Simulation summary

| Crystal | Symmetry | System | Functional | Work function Φ [eV] |
|---|---|---|---|---|
| Mo6Ni7 | R-3m | (01-12) surface | r²SCAN | 4.58 |
| La3Rh4P4 | Immm | (103) surface | r²SCAN | 2.92 |